Simulation summary

Task: estimate the LDA+U result for VFeS$_{2}$F$_{2}$ [Pmm2].
Answer: electronic DOS in a window of about ±0.2 eV centered on the Fermi energy 0.211 states/eV per atom, near-E$_{F}$ spin polarization -6.79 % and max. atomic spin moment m$_{s}$ 3.786 μB